Calculated properties

DD-PBE0 on HSE06 geometries run on HfO2 [Pca21], Al on Hf's site next to a vacancy of O, charge +2, spin 1/2, on the O site with 4 Hf at a mean 2.18 Å, about C1 symmetry, nucleus: Hf with 7 O at 2.05 to 2.28 Å, 3.7 Å from the atom with the most spin (remark: the electron may be partly the host's own) finished: net spin on the atom (in its Voronoi cell) = -0.001 electrons
r2SCAN on HSE06 geometries run on quartz (SiO2) [P3221], germanium at the silicon position next to hafnium at the silicon position, charge -1, spin 1/2, about C1 symmetry, nucleus: Si with 4 O at 1.59 to 1.64 Å, 3.08 Å from the atom with the most spin (remark: a lower, rearranged state exists) finished: net spin on the atom (in its Voronoi cell) = 0.009 electrons